First-principles data

Calculations on the (10-10) surface of Ti2Co3Ge (space group P63/mmc, No. 194) (4.2 Å thin film) with r2SCAN meta-GGA yield a DOS within ~0.2 eV of EF of 1.071 states/eV per atom. Calculations on a vanadium-for-Co substitution in Co2B (space group I4/mcm, No. 140) (1 in every 16 substituted) with DFT (PBEsol) yield a lattice parameter a of 4.935 Å, a c-axis length of 4.172 Å, a ⟨dNN⟩ (dopant site, 15-fold coordination) of 2.455 Å and a volume change per atom of 1.016 %. With DFT-LDA, we obtain for a Mn-for-Cu substitution (Mn_Cu) in MgCu4Bi (space group F-43m, No. 216) (1 in every 16 substituted) a spin polarization near the Fermi level of -11.41 %, a net magnetic moment of the simulation cell (spin only) of 3.618 Bohr magnetons and a largest atomic spin magnetic moment of 3.371 Bohr magnetons. With r2SCAN+rVV10, we obtain for a two-dimensional structure of Ti2SiAsTe2 (remark: doubtful) a work function φ of 4.9 eV.